Calculated properties

According to PBEsol, AlNbC2 (space group P63mc) (remark: doubtful) has a ⟨d$_{NN}$⟩ (Al site, 4-fold coordination) of 2.043 Å.
According to r2SCAN, Al2PAs (space group Cm) has a ⟨d$_{NN}$⟩ (Al site, 4-fold coordination) of 2.414 Å.
According to LDA, Cu$_2$Al$_2$SSe$_3$ (space group C2) has a ⟨d$_{NN}$⟩ (Al site, 4-fold coordination) of 2.360 Å.
According to r2SCAN+D3(BJ), Al6Se5S (space group Cm) has a ⟨d$_{NN}$⟩ (Al site, 4-fold coordination) of 2.457 Å.
At the r2SCAN+D3(BJ) level, AlSe (space group C2/m) shows a ⟨d$_{NN}$⟩ (Al site, 4-fold coordination) of 2.484 Å.
At the PBEsol level, In$_4$Al$_2$P$_3$Sb$_2$As (space group Cm) shows a ⟨d$_{NN}$⟩ (Al site, 4-fold coordination) of 2.471 Å.
According to r2SCAN, Al$_3$As$_2$Sb (space group Cm) has a ⟨d$_{NN}$⟩ (Al site, 4-fold coordination) of 2.534 Å.
According to PBEsol, AlGa$_5$N$_6$ (space group Cm) has a ⟨d$_{NN}$⟩ (Al site, 4-fold coordination) of 1.903 Å.
According to PBE, AlIn$_5$N$_6$ (space group Cm) has a ⟨d$_{NN}$⟩ (Al site, 4-fold coordination) of 1.937 Å.
According to PBE, InAl$_2$BN$_4$ (space group Cm) has a ⟨d$_{NN}$⟩ (Al site, 4-fold coordination) of 1.918 Å.
At the r2SCAN level, AlN (on the lattice of NbN) shows a ⟨d$_{NN}$⟩ (Al site, 4-fold coordination) of 2.056 Å.
At the PBEsol level, Al$_7$P$_4$As$_3$ (space group Cm) shows a ⟨d$_{NN}$⟩ (Al site, 4-fold coordination) of 2.408 Å.